First-principles data

LaCu2P2 (P4/nmm), (100) surface, 8.4 Å film / LDA / density of states within about 0.2 eV of the Fermi energy 0.223 states/eV per atom